Simulation summary

tetragonal Rb2MnH5 (P4/mmm) by r2SCAN -> energy of formation -0.20 eV/atom
monoclinic MnSnO4 (P2/c) by PET-OMat -> rise of pressure for each kelvin at fixed volume and 300 K by a learned potential 3.41 MPa/K
tetragonal Cs2SbCl6 (P4/mmm) by HSE06 -> calculated least direct gap 0.47 eV
monoclinic RbAuSe2 (P2/m) by r²SCAN+rVV10 -> calculated least direct gap 1.21 eV
LiLa4RhSi4 (P21/m) by PBE -> energy of formation -0.72 eV/atom
monoclinic TlLaOSe (C2/m) by r2SCAN -> calculated least direct gap 1.41 eV
cubic CaMo2O4 (Fd-3m) by r²SCAN+U -> density 5.15 g/cm³
monoclinic PtI3 (C2/c) by r²SCAN+rVV10 -> density 7.21 g/cm³, energy above competing phases -6 meV/atom, cohesive energy 2.80 eV/atom; vs measured: density = 7.414 g/cm³
tetragonal Cs2ClF2 (I4/mcm) by r2SCAN -> density 3.68 g/cm³, energy above competing phases 101 meV/atom, cohesive energy 3.13 eV/atom
triclinic Na3Mn2Sb3O12 (P1) by r²SCAN+U -> energy of formation -1.88 eV/atom
hexagonal Li12Si2B3 (P6/mmm) by PBE -> energy of formation -0.11 eV/atom
monoclinic MgCoCl4 (P2/m) by r²SCAN+U -> volume 22.7 Å³/atom